Simulation summary

Compound  Space group  Theory  Result
TiVGe  P4/nmm  r²SCAN  lattice constant a 3.569 Å; lattice constant c 7.041 Å; density 6.347 g/cm³; mean distance to the nearest neighbour 2.572 Å; shortest distance from V to another atom 2.524 Å
BaSrRh4Ge2As2  Amm2  PET-OMAD-S (machine-learned potential)  bulk modulus 64 GPa